DFT results

hybrid DFT (HSE06) predicts that a (0001)-oriented film of Fe2Co3 (approximately 8 Å thick, {111} in cubic notation, with nickel replacing the outermost cobalt) has a total magnetic moment per atom of 2.19 μB per atom.
DFT (PBEsol) predicts that Co2FeNi6 (P-1) has a total magnetic moment per atom of 1.08 μB per atom.
hybrid DFT (HSE06) gives Na2PdCrF7 (Imma) (remark: doubtful: a missing or small moment may come from starting with too little spin, or none) a total magnetic moment per atom of 0.09 μB per atom.
hybrid DFT (HSE06) gives VFe2Zn3 (P4/mmm) a total magnetic moment per atom of 1.08 μB per atom.
mBJ gives RbCuMnTe2 (F222) a total magnetic moment per atom of 1.00 μB per atom.
DFT (r2SCAN) gives the (001) surface of Co8Cu (I4/mmm) (5.2 Å film) a total magnetic moment per atom of 1.67 μB per atom.
DFT (PBEsol) gives CoCu6Al (R-3m) a total magnetic moment per atom of 0.18 μB per atom.
DFT (PBEsol) predicts that the (100) face of EuCuOSe (P4/nmm) (5.9-Å-thick slab) has a total magnetic moment per atom of 1.55 μB per atom.
WC gives the (11-20) face of RuCoNi2 (P-6m2) (7.6-Å-thick slab) a total magnetic moment per atom of 0.78 μB per atom.
r2SCAN+rVV10 predicts that the (100) face of Rh6CoPt2 (C2/m) (21.6-Å-thick slab) has a total magnetic moment per atom of 0.63 μB per atom.
r2SCAN+D3(BJ) gives VSn2Se6 (C2/m) a total magnetic moment per atom of 0.13 μB per atom.
DFT (r2SCAN) gives a two-dimensional (2D) nanosheet of MnPdTe2 (R3m) (3-layer) a total magnetic moment per atom of 0.95 μB per atom.
HSE12s gives Nb4CrN5 (I4/m) a total magnetic moment per atom of 0.28 μB per atom.
DFT (r2SCAN) gives the (001) surface of CuTa2O6 (P-1) (11.9 Å film) (remark: not the ground state) a total magnetic moment per atom of 0.11 μB per atom.
DFT (PBEsol) gives the (110) face of FeCo2Ni2 (I4mm) (5.2-Å-thick slab) a total magnetic moment per atom of 1.55 μB per atom.
DFT (r2SCAN) gives ScMn2Al5 (I4/mmm) a total magnetic moment per atom of 0.74 μB per atom.
DFT (r2SCAN) gives the (101) face of scheelite GdNbO4 (14.2-Å-thick slab) a total magnetic moment per atom of 1.17 μB per atom.
DFT (r2SCAN) predicts that MgSnFeF6 (C2) has a total magnetic moment per atom of 0.44 μB per atom.
mBJ predicts that BaSrZrMnO6 (F-43m) (remark: not the ground state) has a total magnetic moment per atom of 0.30 μB per atom.
SOGGA predicts that Rh2Co5RuNi4 (Cm) has a total magnetic moment per atom of 1.07 μB per atom.
hybrid DFT (HSE06) gives a (100)-oriented film of Ta8Pd (approximately 10 Å thick, with V on the outermost Ta sites) a total magnetic moment per atom of 0.77 μB per atom.
DFT (PBEsol) gives the (010) surface of LaCu2F6 (C2/m) (8.1 Å film) a total magnetic moment per atom of 0.11 μB per atom.
DFT (PBEsol) gives the (10-10) face of Ni5Al (P-62m) (11.2-Å-thick slab) a total magnetic moment per atom of 0.22 μB per atom.
DFT (PBEsol) predicts that the (11-20) face of Pt2PdNi3 (P3m1) (8.0-Å-thick slab) has a total magnetic moment per atom of 0.55 μB per atom.